Q: What does mBEEF give for PtTe (P6$_{3}$/mmc, no. 194)?
A: The DOS near E$_{F}$ (about ±0.4 eV) is 0.517 states/eV per atom.

Q: What does mBEEF give for Ag substituting for Pd (next to 3 Ga, 4 Pd, 3 Sc and 1 Zr) in ScZrPd4Ga2 (P-6m2) (1 in 16)?
A: The DOS near E$_{F}$ (about ±0.4 eV) is 0.529 states/eV per atom.